Computed values

r2SCAN+rVV10 gives an ordered CdTe$_{0.2}$Se$_{0.8}$(11$\bar{2}$3) slab (No. 160) an E$_{surf}$ of 0.48 J m⁻².
r²SCAN predicts that an ordered Na$_{0.5}$Li$_{1.5}$Nb$_4$O$_{11}$(0 1 $\bar{1}$) slab (No. 1) has an E$_{surf}$ of 0.80 J m⁻².
r2SCAN+rVV10 gives the (110) surface of Ruddlesden-Popper Sr2TiO4 (I4/mmm) an E$_{surf}$ of 1.20 J m⁻².
r²SCAN gives a CuAl2-type dimolybdenum boride(1 1 2) slab an E$_{surf}$ of 3.25 J m⁻².
r²SCAN gives the (02-1) surface of Cu5Au4Al (P-1) an E$_{surf}$ of 1.15 J m⁻².
r²SCAN predicts that a cubic lutetium pyrogermanate(1 1 1) slab (remark: may be polar) has an E$_{surf}$ of 1.83 J m⁻².
GGA-PBEsol predicts that an In1 N2 Zr3(20$\bar{2}$3) slab (No. 194) has an E$_{surf}$ of 1.79 J m⁻².
r²SCAN predicts that a Hf1 Re1 W1(0 1 1) slab (No. 74) has an E$_{surf}$ of 3.31 J m⁻².
GGA-PBEsol gives a N6 Ti4 Zr1(0 0 1) slab (No. 63) an E$_{surf}$ of 1.84 J m⁻².
r²SCAN gives an Au2 Ge2 Nd1(1 0 2) slab (No. 139) an E$_{surf}$ of 0.81 J m⁻².
r²SCAN gives an Au3 Pd1(1 1 1) slab (No. 139) an E$_{surf}$ of 1.20 J m⁻².
r2SCAN+rVV10 predicts that a Be4 Cd1 Te5(3 1 2) slab (No. 82) has an E$_{surf}$ of 0.51 J m⁻².
r²SCAN gives a pyrochlore Mn$_2$Sc$_2$O$_7$(1 1 0) slab an E$_{surf}$ of 1.51 J m⁻².
r²SCAN predicts that an Al1 Mg1 Pd1(1 1 2) slab (No. 74) has an E$_{surf}$ of 1.42 J m⁻².
r²SCAN predicts that the (011) surface of HfIrCu (Imma) has an E$_{surf}$ of 2.18 J m⁻².
r²SCAN predicts that a ThCr2Si2-type LaCo$_2$Si$_2$(1 0 5) slab (No. 139) has an E$_{surf}$ of 1.50 J m⁻².
r²SCAN predicts that a B3 O6 Sc1(1 1 1) slab (No. 5) has an E$_{surf}$ of 0.58 J m⁻².
r²SCAN predicts that the (130) surface of Zr3NiB3 (Cmcm) (no spin) has an E$_{surf}$ of 2.17 J m⁻².
r²SCAN predicts that the (231) surface of Nb4Ni5Sn5 (I-4) (no spin) (remark: may be polar) has an E$_{surf}$ of 1.93 J m⁻².
r²SCAN gives an In1 Y2(1 0 1) slab (No. 62) an E$_{surf}$ of 1.04 J m⁻².
r²SCAN gives an Al2 Pd1 Sr2(1 0 0) slab (No. 15) an E$_{surf}$ of 0.76 J m⁻².
r²SCAN gives the (211) surface of TbAg4Cd (F-43m) an E$_{surf}$ of 1.10 J m⁻².
r²SCAN gives a Lu$_2$CdS$_4$ thiospinel(1 1 1) slab an E$_{surf}$ of 0.84 J m⁻².
r²SCAN gives an ordered Cd$_{0.25}$Zn$_{0.75}$O(1 1 0) slab (No. 31) an E$_{surf}$ of 1.07 J m⁻².